Computed values

| Compound | Theory | E − E_start [eV] |
|---|---|---|
| Si: the Si(001) surface with 1 Ge, 1 P and 3 H added, structure 993d68 | r²SCAN | -0.37 |